{"formula": "MgHg₂ZnSe₄", "sg": "I4̄, tetragonal", "case": "temperature: 300, mass of: Hg, mass: 112.4", "xc": "Boltzmann equation in r²SCAN+rVV10, with Hg's mass set to 112.4", "wave-like tunneling fraction of the lattice thermal conductivity at 300 K from the Boltzmann transport equation in r2SCAN with the mass of one element altered [%]": 15.07, "4-phonon to total scattering rate ratio τ_4ph⁻¹/τ_tot⁻¹ for heat-carrying modes with one element's mass rescaled (phonon BTE, r2SCAN, 300 K) [%]": 35.1, "phonon mean free path at 50% cumulative lattice thermal conductivity at 300 K (BTE, r2SCAN, one element's mass changed) [nm]": 12.4, "BTE-calculated LTC along the a axis at 300 K using r2SCAN with one element assigned a different mass [W/m·K]": 0.86, "phonon thermal conductivity along the b axis at T = 300 K from r²SCAN Boltzmann transport calculations with the mass of one atomic species modified [W/m·K]": 0.86, "phonon thermal conductivity in the c direction at 300 K from the BTE with r2SCAN force constants and one element assigned a different mass [W/m·K]": 1.01}
{"formula": "stannite-type Cu₂ZnSiTe₄", "case": "temperature: 300, mass of: Si, mass: 69.7", "xc": "Boltzmann equation in r²SCAN, with Si's mass set to 69.7", "wave-like tunneling fraction of the lattice thermal conductivity at 300 K from the Boltzmann transport equation in r2SCAN with the mass of one element altered [%]": 1.00, "4-phonon to total scattering rate ratio τ_4ph⁻¹/τ_tot⁻¹ for heat-carrying modes with one element's mass rescaled (phonon BTE, r2SCAN, 300 K) [%]": 15.0, "phonon mean free path at 50% cumulative lattice thermal conductivity at 300 K (BTE, r2SCAN, one element's mass changed) [nm]": 161.3, "BTE-calculated LTC along the a axis at 300 K using r2SCAN with one element assigned a different mass [W/m·K]": 9.57, "phonon thermal conductivity along the b axis at T = 300 K from r²SCAN Boltzmann transport calculations with the mass of one atomic species modified [W/m·K]": 9.57, "phonon thermal conductivity in the c direction at 300 K from the BTE with r2SCAN force constants and one element assigned a different mass [W/m·K]": 7.93}
{"formula": "Li₂ZnSnSe₄", "sg": "I4̄, tetragonal", "case": "temperature: 300, mass of: Li, mass: 63.5", "xc": "Boltzmann equation in r²SCAN+rVV10, with Li's mass set to 63.5", "wave-like tunneling fraction of the lattice thermal conductivity at 300 K from the Boltzmann transport equation in r2SCAN with the mass of one element altered [%]": 2.11, "4-phonon to total scattering rate ratio τ_4ph⁻¹/τ_tot⁻¹ for heat-carrying modes with one element's mass rescaled (phonon BTE, r2SCAN, 300 K) [%]": 14.4, "phonon mean free path at 50% cumulative lattice thermal conductivity at 300 K (BTE, r2SCAN, one element's mass changed) [nm]": 76.8, "BTE-calculated LTC along the a axis at 300 K using r2SCAN with one element assigned a different mass [W/m·K]": 3.83, "phonon thermal conductivity along the b axis at T = 300 K from r²SCAN Boltzmann transport calculations with the mass of one atomic species modified [W/m·K]": 3.83, "phonon thermal conductivity in the c direction at 300 K from the BTE with r2SCAN force constants and one element assigned a different mass [W/m·K]": 5.01}
{"formula": "cubic spinel ZnIn₂O₄", "case": "temperature: 300, mass of: In, mass: 27.0", "xc": "Boltzmann equation in r²SCAN, with In's mass set to 27", "wave-like tunneling fraction of the lattice thermal conductivity at 300 K from the Boltzmann transport equation in r2SCAN with the mass of one element altered [%]": 4.58, "4-phonon to total scattering rate ratio τ_4ph⁻¹/τ_tot⁻¹ for heat-carrying modes with one element's mass rescaled (phonon BTE, r2SCAN, 300 K) [%]": 4.9, "phonon mean free path at 50% cumulative lattice thermal conductivity at 300 K (BTE, r2SCAN, one element's mass changed) [nm]": 90.2, "BTE-calculated LTC along the a axis at 300 K using r2SCAN with one element assigned a different mass [W/m·K]": 19.02, "phonon thermal conductivity along the b axis at T = 300 K from r²SCAN Boltzmann transport calculations with the mass of one atomic species modified [W/m·K]": 19.02, "phonon thermal conductivity in the c direction at 300 K from the BTE with r2SCAN force constants and one element assigned a different mass [W/m·K]": 19.02}
{"formula": "Li₂InAlSe₄", "sg": "I4̄, tetragonal", "case": "temperature: 300, mass of: Li, mass: 107.9", "xc": "Boltzmann equation in r²SCAN+rVV10, with Li's mass set to 107.9", "wave-like tunneling fraction of the lattice thermal conductivity at 300 K from the Boltzmann transport equation in r2SCAN with the mass of one element altered [%]": 2.00, "4-phonon to total scattering rate ratio τ_4ph⁻¹/τ_tot⁻¹ for heat-carrying modes with one element's mass rescaled (phonon BTE, r2SCAN, 300 K) [%]": 13.0, "phonon mean free path at 50% cumulative lattice thermal conductivity at 300 K (BTE, r2SCAN, one element's mass changed) [nm]": 106.1, "BTE-calculated LTC along the a axis at 300 K using r2SCAN with one element assigned a different mass [W/m·K]": 3.26, "phonon thermal conductivity along the b axis at T = 300 K from r²SCAN Boltzmann transport calculations with the mass of one atomic species modified [W/m·K]": 3.26, "phonon thermal conductivity in the c direction at 300 K from the BTE with r2SCAN force constants and one element assigned a different mass [W/m·K]": 4.15}
{"formula": "Ga₂Si₂O₇", "sg": "C2/c, monoclinic", "case": "temperature: 300, mass of: O, mass: 64.0", "xc": "Boltzmann equation in r²SCAN, with O's mass set to 64", "wave-like tunneling fraction of the lattice thermal conductivity at 300 K from the Boltzmann transport equation in r2SCAN with the mass of one element altered [%]": 6.10, "4-phonon to total scattering rate ratio τ_4ph⁻¹/τ_tot⁻¹ for heat-carrying modes with one element's mass rescaled (phonon BTE, r2SCAN, 300 K) [%]": 11.4, "phonon mean free path at 50% cumulative lattice thermal conductivity at 300 K (BTE, r2SCAN, one element's mass changed) [nm]": 80.8, "BTE-calculated LTC along the a axis at 300 K using r2SCAN with one element assigned a different mass [W/m·K]": 6.08, "phonon thermal conductivity along the b axis at T = 300 K from r²SCAN Boltzmann transport calculations with the mass of one atomic species modified [W/m·K]": 6.26, "phonon thermal conductivity in the c direction at 300 K from the BTE with r2SCAN force constants and one element assigned a different mass [W/m·K]": 8.00}
{"formula": "GaSiO₃", "sg": "P3̄1m, trigonal", "case": "temperature: 300, mass of: Ga, mass: 27.0", "xc": "Boltzmann equation in r²SCAN, with Ga's mass set to 27", "wave-like tunneling fraction of the lattice thermal conductivity at 300 K from the Boltzmann transport equation in r2SCAN with the mass of one element altered [%]": 1.50, "4-phonon to total scattering rate ratio τ_4ph⁻¹/τ_tot⁻¹ for heat-carrying modes with one element's mass rescaled (phonon BTE, r2SCAN, 300 K) [%]": 2.9, "phonon mean free path at 50% cumulative lattice thermal conductivity at 300 K (BTE, r2SCAN, one element's mass changed) [nm]": 116.7, "BTE-calculated LTC along the a axis at 300 K using r2SCAN with one element assigned a different mass [W/m·K]": 40.14, "phonon thermal conductivity along the b axis at T = 300 K from r²SCAN Boltzmann transport calculations with the mass of one atomic species modified [W/m·K]": 40.14, "phonon thermal conductivity in the c direction at 300 K from the BTE with r2SCAN force constants and one element assigned a different mass [W/m·K]": 31.68}
{"formula": "RaSrMgP₂", "sg": "Cmc2₁, orthorhombic", "case": "temperature: 300, mass of: Ra, mass: 137.3", "xc": "Boltzmann equation in r²SCAN+rVV10, with Ra's mass set to 137.3", "wave-like tunneling fraction of the lattice thermal conductivity at 300 K from the Boltzmann transport equation in r2SCAN with the mass of one element altered [%]": 4.51, "4-phonon to total scattering rate ratio τ_4ph⁻¹/τ_tot⁻¹ for heat-carrying modes with one element's mass rescaled (phonon BTE, r2SCAN, 300 K) [%]": 5.1, "phonon mean free path at 50% cumulative lattice thermal conductivity at 300 K (BTE, r2SCAN, one element's mass changed) [nm]": 27.8, "BTE-calculated LTC along the a axis at 300 K using r2SCAN with one element assigned a different mass [W/m·K]": 3.60, "phonon thermal conductivity along the b axis at T = 300 K from r²SCAN Boltzmann transport calculations with the mass of one atomic species modified [W/m·K]": 1.40, "phonon thermal conductivity in the c direction at 300 K from the BTE with r2SCAN force constants and one element assigned a different mass [W/m·K]": 2.47}
{"formula": "cristobalite-type BAsO4", "sg": "I-4", "case": "temperature: 300, mass of: As, mass: 11.0", "xc": "Boltzmann equation in r²SCAN, with As's mass set to 11", "wave-like tunneling fraction of the lattice thermal conductivity at 300 K from the Boltzmann transport equation in r2SCAN with the mass of one element altered [%]": 0.31, "4-phonon to total scattering rate ratio τ_4ph⁻¹/τ_tot⁻¹ for heat-carrying modes with one element's mass rescaled (phonon BTE, r2SCAN, 300 K) [%]": 10.3, "phonon mean free path at 50% cumulative lattice thermal conductivity at 300 K (BTE, r2SCAN, one element's mass changed) [nm]": 51.1, "BTE-calculated LTC along the a axis at 300 K using r2SCAN with one element assigned a different mass [W/m·K]": 41.30, "phonon thermal conductivity along the b axis at T = 300 K from r²SCAN Boltzmann transport calculations with the mass of one atomic species modified [W/m·K]": 41.30, "phonon thermal conductivity in the c direction at 300 K from the BTE with r2SCAN force constants and one element assigned a different mass [W/m·K]": 37.04}
{"formula": "Cd₂SnSiP₄", "sg": "I4̄, tetragonal", "case": "temperature: 300, mass of: Si, mass: 72.6", "xc": "Boltzmann equation in r²SCAN+rVV10, with Si's mass set to 72.6", "wave-like tunneling fraction of the lattice thermal conductivity at 300 K from the Boltzmann transport equation in r2SCAN with the mass of one element altered [%]": 0.00, "4-phonon to total scattering rate ratio τ_4ph⁻¹/τ_tot⁻¹ for heat-carrying modes with one element's mass rescaled (phonon BTE, r2SCAN, 300 K) [%]": 15.0, "phonon mean free path at 50% cumulative lattice thermal conductivity at 300 K (BTE, r2SCAN, one element's mass changed) [nm]": 326.3, "BTE-calculated LTC along the a axis at 300 K using r2SCAN with one element assigned a different mass [W/m·K]": 14.06, "phonon thermal conductivity along the b axis at T = 300 K from r²SCAN Boltzmann transport calculations with the mass of one atomic species modified [W/m·K]": 14.06, "phonon thermal conductivity in the c direction at 300 K from the BTE with r2SCAN force constants and one element assigned a different mass [W/m·K]": 12.32}
{"formula": "BaSbO₂Cl", "sg": "Cmcm, orthorhombic", "case": "temperature: 300, mass of: Cl, mass: 127.0", "xc": "Boltzmann equation in r²SCAN, with Cl's mass set to 127", "wave-like tunneling fraction of the lattice thermal conductivity at 300 K from the Boltzmann transport equation in r2SCAN with the mass of one element altered [%]": 4.66, "4-phonon to total scattering rate ratio τ_4ph⁻¹/τ_tot⁻¹ for heat-carrying modes with one element's mass rescaled (phonon BTE, r2SCAN, 300 K) [%]": 10.3, "phonon mean free path at 50% cumulative lattice thermal conductivity at 300 K (BTE, r2SCAN, one element's mass changed) [nm]": 11.2, "BTE-calculated LTC along the a axis at 300 K using r2SCAN with one element assigned a different mass [W/m·K]": 2.17, "phonon thermal conductivity along the b axis at T = 300 K from r²SCAN Boltzmann transport calculations with the mass of one atomic species modified [W/m·K]": 1.57, "phonon thermal conductivity in the c direction at 300 K from the BTE with r2SCAN force constants and one element assigned a different mass [W/m·K]": 6.11}
{"formula": "BiScO₄", "sg": "P2/c, monoclinic", "case": "temperature: 300, mass of: Bi, mass: 50.9", "xc": "Boltzmann equation in r²SCAN, with Bi's mass set to 50.9", "wave-like tunneling fraction of the lattice thermal conductivity at 300 K from the Boltzmann transport equation in r2SCAN with the mass of one element altered [%]": 3.09, "4-phonon to total scattering rate ratio τ_4ph⁻¹/τ_tot⁻¹ for heat-carrying modes with one element's mass rescaled (phonon BTE, r2SCAN, 300 K) [%]": 3.2, "phonon mean free path at 50% cumulative lattice thermal conductivity at 300 K (BTE, r2SCAN, one element's mass changed) [nm]": 39.4, "BTE-calculated LTC along the a axis at 300 K using r2SCAN with one element assigned a different mass [W/m·K]": 14.13, "phonon thermal conductivity along the b axis at T = 300 K from r²SCAN Boltzmann transport calculations with the mass of one atomic species modified [W/m·K]": 13.39, "phonon thermal conductivity in the c direction at 300 K from the BTE with r2SCAN force constants and one element assigned a different mass [W/m·K]": 15.16}